Q: What does r2SCAN give for HfTa2Nb2C5 (Cm)?
A: The near-Fermi-level density of states (DOS, window half-width ≈ 0.4 eV) is 0.282 states/eV per atom.

Q: What does vdW-DF-C09 give for Ni2Pt (#71)?
A: The net magnetization is 0.55 μB per atom.

Task: estimate the LDA result for an indium sulphide(0001) slab (#167) (5.8 Å thin film).
Answer: CBM depth below vacuum 4.82 eV

Q: What does PBE give for a CaNi2P2(100) slab (#139) (7.7 Å thin film) (remark: doubtful: it includes the strain energy of another functional's geometry)?
A: The surface energy is 1.17 J/m2.

Q: What does PBE give for a (10-10) film of Ru (about 9 Å thick, with Co for the outermost Ru) (remark: doubtful)?
A: The work function is 4.87 eV.

Task: estimate the optB88-vdW result for a two-dimensional crystal of ordered HfS0.5Se1.5 (#12) (layer count 2).
Answer: VBM depth below vacuum 5.91 eV

Q: What does PBE0@PBE give for ordered Ga0.5Al0.5N (#115)?
A: The calculated minimum vertical band gap is 4.741 eV.

Task: estimate the PBE result for a hexagonal lanthanum(III) chloride(0001) slab (8.6 Å thin film) (remark: doubtful: it includes the strain energy of another functional's geometry).
Answer: surface energy 0.30 J/m2

Task: estimate the r²SCAN+rVV10 result for an AgCuTi4(110) slab (#123) (6.2 Å thin film) (remark: doubtful: it includes the strain energy of another functional's geometry).
Answer: surface energy 2.34 J/m2

Task: estimate the PBE result for AsCa6NSb2 (#225).
Answer: hole effective mass (harmonic mean over directions) 0.163 m_0

As measured, bulk PbSe (rocksalt, Fm-3m) has a smallest direct gap of 0.29 eV (300 K, direct).
Q: What does HSE06 give for a rock-salt lead(II) selenide(001) slab (9.2 Å thin film)?
A: The calculated minimum vertical band gap is 1.188 eV.

Q: What does PET-OMat-S+D3(BJ) (machine-learned potential) give for the neutral Te_i defect in ordered WSe1.75Te0.25 (#156) (relative to the pure elements, supercell of 36 atoms)?
A: The formation enthalpy is 2.92 eV.

Task: estimate the HSE06@PBE result for a BeO2Zn(110) slab (#122) (4.6 Å thin film).
Answer: VBM depth below vacuum 7.65 eV

Q: What does MACE-MPA-0 (machine-learned potential) give for Ni5Pd (#10)?
A: The K0 is 203 GPa.

Q: What does PBEsol give for BeCOSi (#25)?
A: The a is 2.996 Å, the lattice constant b is 3.018 Å and the lattice constant c is 3.941 Å.

In experiments on the (110) surface of ZnSe (F-43m), the surface energy is 0.6 J/m² ((110) face, fracture energy, fracture experiments).
Task: estimate the TPSS result for the (110) surface of zinc-blende ZnSe (F-43m) (6.0 Å film) (remark: doubtful: it includes the strain energy of another functional's geometry).
Answer: surface energy 0.33 J/m2